| formula | symmetry | case | functional | result |
|---|---|---|---|---|
| intermetallic Ta8Ru3Zn | P4/mmm | in the unit cell of Zr8Ru3Zn | MACE-MPA-0 (machine-learned potential) | c44 31.48 GPa; Poisson's ratio (Voigt–Reuss–Hill average) 0.141; aggregate compressional wave velocity VP 1.808 km/s; transverse elastic wave velocity in the polycrystal 1.169 km/s; elastic-constant Debye temperature TD 141.8 K |
| Cu3NbTe4 (copper niobium telluride) | I-42m | - | r²SCAN | c44 14.05 GPa; Poisson's ratio (Voigt–Reuss–Hill average) 0.395; aggregate compressional wave velocity VP 3.500 km/s; transverse elastic wave velocity in the polycrystal 1.456 km/s; elastic-constant Debye temperature TD 163.5 K |
| Li2CdGe (lithium cadmium germanide) | Fm-3m | - | GGA-PBEsol | c44 46.87 GPa; Poisson's ratio (Voigt–Reuss–Hill average) 0.302 |
| Li2CdSiTe4 | I-42m | - | PET-MAD-S 1.6 (machine-learned potential) | c44 15.35 GPa; Poisson's ratio (Voigt–Reuss–Hill average) 0.301; aggregate compressional wave velocity VP 3.216 km/s; transverse elastic wave velocity in the polycrystal 1.716 km/s; elastic-constant Debye temperature TD 182.9 K |
| MgCdHg2Te4 | P3m1 | - | MACE-MPA-0 (machine-learned potential) | c44 10.64 GPa; Poisson's ratio (Voigt–Reuss–Hill average) 0.333; aggregate compressional wave velocity VP 2.882 km/s; transverse elastic wave velocity in the polycrystal 1.444 km/s; elastic-constant Debye temperature TD 145.4 K |
| MgCd2O3 | P3m1 | - | GGA-PBEsol | c44 19.09 GPa; Poisson's ratio (Voigt–Reuss–Hill average) 0.409; aggregate compressional wave velocity VP 4.901 km/s; transverse elastic wave velocity in the polycrystal 1.927 km/s; elastic-constant Debye temperature TD 265.4 K |
| TiCo5Ge4 (titanium cobalt germanide) | P4/mmm | - | PET-OMat-S (machine-learned potential) | c44 26.74 GPa; Poisson's ratio (Voigt–Reuss–Hill average) 0.417; aggregate compressional wave velocity VP 4.670 km/s; transverse elastic wave velocity in the polycrystal 1.766 km/s; elastic-constant Debye temperature TD 256.0 K |
| intermetallic Nb3Mo5 | P4/mmm | - | PET-OMAD-S (machine-learned potential) | c44 60.72 GPa; Poisson's ratio (Voigt–Reuss–Hill average) 0.344; aggregate compressional wave velocity VP 5.713 km/s; transverse elastic wave velocity in the polycrystal 2.789 km/s; elastic-constant Debye temperature TD 369.7 K |
| In2SnAs (indium tin arsenide) | P6_3/mmc | - | MACE-MPA-0 (machine-learned potential) | c44 13.38 GPa; Poisson's ratio (Voigt–Reuss–Hill average) 0.387; aggregate compressional wave velocity VP 2.954 km/s; transverse elastic wave velocity in the polycrystal 1.271 km/s; elastic-constant Debye temperature TD 143.5 K |
| NiAs-type chromium(II) sulfide | - | in the unit cell of NbS | PET-OMat-S (machine-learned potential) | c44 22.37 GPa; Poisson's ratio (Voigt–Reuss–Hill average) -0.325; aggregate compressional wave velocity VP 3.645 km/s; transverse elastic wave velocity in the polycrystal 2.876 km/s; elastic-constant Debye temperature TD 363.9 K |
| half-Heusler TiNiPb | F-43m | - | r²SCAN | c44 56.95 GPa; Poisson's ratio (Voigt–Reuss–Hill average) 0.289; aggregate compressional wave velocity VP 4.630 km/s; transverse elastic wave velocity in the polycrystal 2.521 km/s; elastic-constant Debye temperature TD 319.2 K |
| intermetallic WRh4 | I4/m | - | SevenNet-l3i5 (machine-learned potential) | c44 132.0 GPa; Poisson's ratio (Voigt–Reuss–Hill average) 0.361; aggregate compressional wave velocity VP 5.304 km/s; transverse elastic wave velocity in the polycrystal 2.472 km/s; elastic-constant Debye temperature TD 339.6 K |
| Rh4Zn3Sb (rhodium zinc antimonide) | I4/mmm | - | PET-MAD-S 1.6 (machine-learned potential) | c44 83.69 GPa; Poisson's ratio (Voigt–Reuss–Hill average) 0.307; aggregate compressional wave velocity VP 5.011 km/s; transverse elastic wave velocity in the polycrystal 2.643 km/s; elastic-constant Debye temperature TD 364.0 K |
| ZnAl2Se2S2 | P-4 | - | PET-OMat-S (machine-learned potential) | c44 36.42 GPa; Poisson's ratio (Voigt–Reuss–Hill average) 0.234; aggregate compressional wave velocity VP 4.678 km/s; transverse elastic wave velocity in the polycrystal 2.757 km/s; elastic-constant Debye temperature TD 319.5 K |
| intermetallic Hg2RhAl3 | R-3m | at 10 gigapascals | PET-OMat-S (machine-learned potential) | c44 40.87 GPa; Poisson's ratio (Voigt–Reuss–Hill average) 0.395; aggregate compressional wave velocity VP 4.250 km/s; transverse elastic wave velocity in the polycrystal 1.774 km/s; elastic-constant Debye temperature TD 235.0 K |
| Na2HI | P4/mmm | - | PET-MAD-S 1.6+D3(BJ) (machine-learned potential) | c44 7.36 GPa; Poisson's ratio (Voigt–Reuss–Hill average) 0.253; aggregate compressional wave velocity VP 3.681 km/s; transverse elastic wave velocity in the polycrystal 2.117 km/s; elastic-constant Debye temperature TD 234.4 K |